clean Mo(110) surface, surface Mo atom (bonded to 10 Mo, and to N and C of the adsorbate; 0.1 Å above the adsorbate-free surface's top heavy atom) beside intact adsorbed 1,2,4-triazole, adsorption density 0.89 nm⁻² by RPBE ΔSCF on r2SCAN+rVV10 geometries (remark: its lab check passed, but had no case like this) -> binding energy of the Mo 3d5/2 photoemission line (zero at the Fermi level, calibrated using one measured line) 227.93 eV, Mo 3d5/2 CLS relative to the substrate component 0.03 eV